We ran PBEsol ΔSCF on r2SCAN+rVV10 geometries on a C atom (bonded to 2 O and C) of intact adsorbed tBuCOOH on (2×2)-O_hcp/Ru(0001) at θ_O = 0.25 (θ = 0.99 nm⁻²) (remark: its lab check passed, but had no case like this) and found that its Fermi-referenced C 1s XPS binding energy calibrated to a single measured peak is 287.35 eV.
We ran RPBE ΔSCF on r2SCAN+rVV10 geometries on a C atom (bonded to 3 C and Ru; one of 2 alike) of intact adsorbed tricarbonyl(2,3-dimethylbutadiene)ruthenium on bare, unpassivated (100) TiN (θ = 0.86 nm⁻²) (remark: its lab check passed, but had no case like this; a charge-transfer final state, so the main line may lie higher) and found that its Fermi-referenced C 1s XPS binding energy calibrated to a single measured peak is 285.37 eV.
When a C atom (bonded to 3 H and C; one of 2 alike) of intact adsorbed AlMe2(OiPr) on OH/H-terminated Si(100)-(2×1) (one of each per dimer, all OH on the same side of the dimer row) (θ = 0.85 nm⁻²) is calculated with PBEsol ΔSCF on r2SCAN+rVV10 geometries (remark: its lab check passed, but had no case like this), the BE(C 1s) relative to E$_{vac}$ of the surface prior to adsorption (single-line experimental calibration) is 288.98 eV.
We ran HSE06 ΔSCF on r2SCAN+rVV10 geometries on a C atom (bonded to 3 H and C; C-C 1.53 Å) of gaseous pentamethylcyclopentadiene (C5Me5H) (isolated-molecule calculation) and found that its C 1s photoelectron peak position on a vacuum-referenced binding-energy scale calibrated with one experimental line is 290.27 eV and its C 1s chemical shift referenced to the carbon atom bonded to 4 H in the free CH$_4$ molecule is -0.57 eV.
We ran PBEsol ΔSCF on r2SCAN+rVV10 geometries on a C atom (bonded to 3 H and In; one of 2 alike) of intact adsorbed InMe3 on bare β-Si3N4(0001) (coverage 0.67 per nm²) (remark: its lab check passed, but had no case like this; the surface is metastable, as it has a lower form; partly dissociated, with a bond stretched by over 18%; at best metastable, as a reacted form is lower) and found that its BE(C 1s) relative to E$_{vac}$ of the surface prior to adsorption (single-line experimental calibration) is 289.51 eV.
We ran r2SCAN ΔSCF on r2SCAN+rVV10 geometries on a C atom (bonded to H and 2 N; C-N 1.32 to 1.36 Å) of gaseous 1,2,4-triazole (isolated molecule) and found that its C 1s photoelectron peak position on a vacuum-referenced binding-energy scale calibrated with one experimental line is 292.12 eV, its C 1s chemical shift referenced to the carbon atom bonded to 4 H in the free CH$_4$ molecule is 1.28 eV, its initial-state contribution to the C 1s core-level shift relative to C bonded to 4 H in gas-phase CH$_4$ is 2.02 eV and its electronic relaxation part of the carbon 1s XPS shift, referenced to C attached to 4 H in CH$_4$ vapour is -0.74 eV.
When a C atom (bonded to 3 H and Si; C-Si 1.86 Å; one of 5 alike) of intact adsorbed SiMe3(NHSiMe3) on Rh(111) (clean surface) (θ = 1.01 nm⁻²) is calculated with PBEsol ΔSCF on r2SCAN+rVV10 geometries (remark: its lab check passed, but had no case like this; at best metastable, as a reacted form is lower), the Fermi-referenced C 1s XPS binding energy calibrated to a single measured peak is 283.65 eV.
When a C atom (bonded to 3 H and N; one of 2 alike) of intact adsorbed SiMe3(NMe2) on amorphous Al$_2$O$_3$ surface with OH at an areal density of 7.2 nm⁻² (θ = 0.90 nm⁻²) is calculated with r2SCAN ΔSCF on r2SCAN+rVV10 geometries (remark: its lab check passed, but had no case like this; one small patch, and a learned potential made the glass; the surface is metastable, as it has a lower form), the BE(C 1s) relative to E$_{vac}$ of the surface prior to adsorption (single-line experimental calibration) is 291.20 eV.
When a C atom (bonded to 3 H and Zr) of gaseous methoxo(methyl)bis(methylcyclopentadienyl)zirconium (Zr(MeCp)2Me(OMe)) (isolated-molecule calculation) is calculated with PBEsol ΔSCF on r2SCAN+rVV10 geometries (remark: its lab check passed, but lacked some of these elements), the C 1s photoelectron peak position on a vacuum-referenced binding-energy scale calibrated with one experimental line is 288.26 eV and the C 1s chemical shift referenced to the carbon atom bonded to 4 H in the free CH$_4$ molecule is -2.58 eV.
We ran r2SCAN ΔSCF on r2SCAN+rVV10 geometries on a C atom (bonded to 3 H and C; one of 2 alike) of intact adsorbed tricarbonyl(2,3-dimethylbutadiene)ruthenium on Mo(110) (clean surface) (θ = 0.89 nm⁻²) (remark: its lab check passed, but had no case like this; at best metastable, as a reacted form is lower; a charge-transfer final state, so the main line may lie higher) and found that its Fermi-referenced C 1s XPS binding energy calibrated to a single measured peak is 285.08 eV.
When a C atom (in C5HF6O2; bonded to 3 F and C; C-F 1.33 to 1.35 Å, C-C 1.55 Å) of reacted hexafluoroacetylacetone (enol) (split into C5HF6O2 (on Si) and H (on O)) on dried a-SiO$_2$ slab with a free OH coverage of 1.4 nm⁻² and strained Si exposed at the surface (θ = 0.69 nm⁻²) is calculated with HSE06 ΔSCF on r2SCAN+rVV10 geometries (remark: its lab check passed, but had no case like this; one small patch, and a learned potential made the glass; the surface is metastable, as it has a lower form; other products may be lower), the BE(C 1s) relative to E$_{vac}$ of the surface prior to adsorption (single-line experimental calibration) is 298.30 eV.
We ran RPBE ΔSCF on r2SCAN+rVV10 geometries on a C atom (bonded to O and 2 C) of intact adsorbed hexafluoroacetylacetone (enol) on structurally distorted (100)-oriented cubic TaN with a bare surface (θ = 0.65 nm⁻²) (remark: its lab check passed, but had no case like this; the thin slab distorts; the surface is metastable, as it has a lower form; the slab is probably too thin, so it may be 0.4 eV off) and found that its Fermi-referenced C 1s XPS binding energy calibrated to a single measured peak is 286.37 eV.